Calculated properties

1. C₂H₄/Ru(0001): rev-vdW-DF2 shortest C–Ru bond length between adsorbate and surface 2.19 Å, shortest H–Ru bond length between adsorbate and surface 1.97 Å, longest C-H bond length in the adsorbate 1.15 Å, d(C–C) in the adsorbate 1.45 Å